crystal & space group & theory & result \\
\hline
LuCu2Si & Cmcm & GGA-PBEsol & theoretical electronic band gap 0.0 eV \\
VIrGe & No. 111 & BLYP & average DOS within approximately ±0.4 eV of the Fermi level 0.449 states/eV per atom \\
SrCaRh2In8 & Pmm2 & r²SCAN & theoretical electronic band gap 0.0 eV \\
TiV2AlC2 & No. 194 & r2SCAN+SOC & average DOS within approximately ±0.4 eV of the Fermi level 0.417 states/eV per atom \\